DFT results

| formula | symmetry | method | enthalpy of formation [eV atom⁻¹] |
|---|---|---|---|
| monoclinic Ba₃Hg₄Ge₂ | C2/m, monoclinic | PET-MAD-S 1.6 (machine-learned potential) | -0.58 |